Compound & Symmetry & System & Functional & Remark & Result & measured \\
\hline
C & - & sheet, two layers, parallel, C over C & LDA & doubtful & work function 4.6 eV & - \\
HfSnO4 & P21/c & - & r²SCAN & doubtful: it includes the strain energy of another functional's geometry & formation energy -2.9 eV per atom & - \\
tetragonal NbW intermetallic & P4/nmm & SL with (m, n) = (2, 2) & PW91 & - & density of states within about 0.4 eV of the Fermi level 0.647 states/eV per atom & - \\
tetragonal ordered Hf0.5Ti0.5O2 & I-4m2 & SL with (m, n) = (1, 1) & PBE & - & density 6.213 g/cm³; mean distance to the nearest neighbour 1.997 Å; lattice constant a 3.911 Å; lattice constant c 10.15 Å; mean distance from Ti to its 6 nearest neighbours 1.992 Å; mean distance from Hf to its 6 nearest neighbours 2.071 Å & Hf0.5Ti0.5O2 (Pbcn): density = 7.21 g/cm³ \\